GFN1-xTB (tight binding) run on InGa₂AlP₃Sb (Cm) finished: v_t (polycrystal) = 2.551 km s⁻¹, Debye temperature from elastic constants = 295.3 K
MACE-MPA-0 (machine-learned potential) run on Hf₃Ni₂IrCu₃Al₃ (Imm2) finished: v_t (polycrystal) = 2.046 km s⁻¹, Debye temperature from elastic constants = 279.9 K
DFT-PBEsol run on InGaSTe (Pm) finished: v_t (polycrystal) = 1.761 km s⁻¹, Debye temperature from elastic constants = 196.7 K
PET-OMAD-S+D3(BJ) (machine-learned potential) run on Cs₃RbPd₂Te₂Se₂ (P1) finished: v_t (polycrystal) = 1.328 km s⁻¹, Debye temperature from elastic constants = 140.9 K
SevenNet-l3i5 (machine-learned potential) run on Al₂In₂SnO₈ (aluminum indium tin oxide) (C2/m) finished: v_t (polycrystal) = 3.331 km s⁻¹, Debye temperature from elastic constants = 469.5 K
DFT-PBEsol run on MgZn₂Cd₃Se₃Te₃ (Cm) finished: v_t (polycrystal) = 1.766 km s⁻¹, Debye temperature from elastic constants = 192.7 K
DFT-PBEsol run on intermetallic HfTi₂Re (Immm) finished: v_t (polycrystal) = 2.598 km s⁻¹, Debye temperature from elastic constants = 335.1 K
DFT-PBEsol run on intermetallic Ir₄Sn₇Pb (P4̄3m) finished: v_t (polycrystal) = 1.805 km s⁻¹, Debye temperature from elastic constants = 217.1 K